Calculated properties

RPBE//r2SCAN+rVV10 gives the reaction Cl* + H* → HCl(g) (recombinative desorption) at two bonded surface atoms (Si-Cl and C-H) on otherwise hydrogen-covered 4H-SiC(11-20) (surface supercell of 1.07 nm²) (remark: not checked against measurements) a ΔE to the non-interacting products (reaction energy) of 3.26 eV. PBE0-D3(BJ) predicts that the gas-phase reaction CH3NHCHCH2 → CH3NH2 + C2H2 (remark: not checked against measurements) has a ΔHr(T = 298 K) of 187.7 kJ/mol and a ΔrS(298 K, 1 bar) of 143 J/(mol K).